crystal & space group & system & theory & remark & m$_e$* [m_0] \\
\hline
Cs2PdH4 & P42/mnm & - & DFT-PBEsol & - & 1.27 \\
monoclinic AgNCO & P2$_1$/m, no. 11 & - & DFT (LDA) & doubtful & 2.25 \\
rhombohedral AgYOSe & R$\bar{3}$m, no. 166 & - & HISS & - & 0.37 \\
HfZr3S8 & R-3m & - & r2SCAN+D3(BJ) & - & 0.48 \\
NaScP2O7 & C2 & - & hybrid DFT (HSE06) & doubtful & 2.66 \\
orthorhombic CdCaBaPAs & Cmc2$_1$, no. 36 & - & DFT-PBEsol & - & 0.33 \\
rhombohedral SiC (silicon carbide) & R3m, no. 160 & 2D slab, 3L & DFT (LDA) & - & 0.44 \\
ordered Bi$_{2}$S$_{0.5}$Te$_{0.5}$Se$_{2}$ & Cm & - & PBEsol+D3(BJ) & - & 0.17 \\
monoclinic Zr$_2$Hf$_3$S$_2$Se$_8$ & Cm, no. 8 & - & rVV10 & doubtful & 0.53 \\
Pb6Sn2Te5S3 & Cm & - & DFT (r2SCAN) & - & 0.22 \\
rhombohedral AuRbCsCl & R3m, no. 160 & - & vdW-DF-cx & - & 0.43 \\
orthorhombic Sn$_2$BaO$_3$ & Imma, no. 74 & - & MS-B86bl & - & 0.25 \\
Al4ZrSiO10 & Amm2 & - & optB86b-vdW & doubtful & 2.34 \\
orthorhombic NaCN$_4$H$_3$O & Pmma, no. 51 & - & r2SCAN+D3(BJ) & - & 2.20 \\
ScHI2 & R3m & - & DFT (r2SCAN) & doubtful & 1.06 \\
Cs4SrCaMg2Bi4 & I-42m & - & HSEsol & - & 0.13 \\
rhombohedral Bi$_2$SrLi$_4$ & R$\bar{3}$m, no. 166 & - & HSE12+SOC & - & 0.31 \\
monoclinic ordered W$_{0.5}$Mo$_{0.5}$S$_2$ & Pc, no. 7 & 2D slab, 2L & HSE06+D3 & - & 0.37 \\
orthorhombic LuYCsBr$_7$ & Amm2, no. 38 & - & hybrid DFT (HSE06) & - & 0.86 \\
PtOF2 & Pca21 & sheet, 1 layer & GAM & - & 1.95 \\
orthorhombic ordered RbCl$_{0.2}$I$_{0.8}$ & Immm, no. 71 & - & rMS-RPBEl & - & 0.39 \\
tetragonal WFeO$_4$Cl & P4/nmm, no. 129 & - & r2SCAN+rVV10 & not the ground state; doubtful & 1.59 \\
rhombohedral H$_3$OBr & R3m, no. 160 & 2D slab, 2L & DFT (LDA) & - & 0.46 \\
trigonal BiSeBr (bismuth selenobromide) & P3m1, no. 156 & 2D slab, 4L & rVV10 & - & 0.40 \\
tetragonal ReK$_2$RbO$_4$ & I$\bar{4}$, no. 82 & - & DFT (r2SCAN) & doubtful & 3.25 \\
orthorhombic SrBF$_5$ & Amm2, no. 38 & - & DFT (r2SCAN) & - & 0.56 \\
Ge8Sn4SeSTe10 & No. 8 & - & DFT-PBEsol & doubtful: the cells may differ in a second way, such as a distortion that only some of them made, so their differences needn't come from the stated change & 0.24 \\
chalcopyrite lithium aluminum telluride & - & - & DFT-PBEsol & - & 0.38 \\
monoclinic InTl$_2$N$_3$O$_6$ & C2, no. 5 & - & DFT (LDA) & - & 1.02 \\
CdBiS2Cl & C2/m & - & MS-PBEl & - & 0.37 \\
monoclinic ordered SrS$_{0.8}$Se$_{0.2}$ & C2/m, no. 12 & - & r2SCAN+D3(BJ)-ATM & doubtful & 0.41 \\
Cd3HgSe4 & Amm2 & - & MS2 & - & 0.04 \\